SrGe2P2 in P42mc, P vacancy, in the growth that favours it most by r²SCAN with HSE06 band edges -> formation energy in the +1 charge state with the Fermi level at the valence band maximum 1.01 eV, formation energy in the 0 charge state with the Fermi level at the valence band maximum 1.55 eV, formation energy in the -1 charge state with the Fermi level at the valence band maximum 2.18 eV
Zn2SeS in P-4m2, F on Se's site, in the growth that favours it most by r²SCAN with HSE06 band edges -> formation energy in the +1 charge state with the Fermi level at the valence band maximum -0.46 eV, formation energy in the -1 charge state with the Fermi level at the valence band maximum 3.55 eV
BaPd2S4 in P21/m, interstitial H, in the growth that favours it most by r²SCAN with HSE06 band edges (remark: further charges may be stable) -> formation energy in the +1 charge state with the Fermi level at the valence band maximum 0.21 eV, formation energy in the 0 charge state with the Fermi level at the valence band maximum 1.50 eV, formation energy in the -1 charge state with the Fermi level at the valence band maximum 2.75 eV
β-Ca₃Al₂N₄, Al interstitial, defect formation energy minimized over growth conditions by r²SCAN with HSE06 band edges -> formation energy in the +3 charge state with the Fermi level at the valence band maximum -2.38 eV, formation energy in the 0 charge state with the Fermi level at the valence band maximum 7.22 eV, formation energy in the -1 charge state with the Fermi level at the valence band maximum 10.93 eV